DFT results

Calculations on RbNaOs2O8 [C2/m] with r2SCAN shifted to the HSE06 gap yield a computed absorption onset relative to the band gap of 0.00 eV, a direct optical absorption onset E<sub>onset</sub> at 10 μm⁻¹ of 2.54 eV, a direct absorption coefficient at 589 nm of 5.2 per μm and a η<sub>max</sub> of an ideal 0.5 μm thick solar cell (direct transitions only) of 21.6 %.

Calculations on AgBSe<sub>2</sub> [No. 9] with r2SCAN shifted to the HSE06 gap yield a computed absorption onset relative to the band gap of 0.50 eV, a direct optical absorption onset E<sub>onset</sub> at 10 μm⁻¹ of 2.55 eV, a direct absorption coefficient at 589 nm of 0.00 per μm and a η<sub>max</sub> of an ideal 0.5 μm thick solar cell (direct transitions only) of 10.5 %.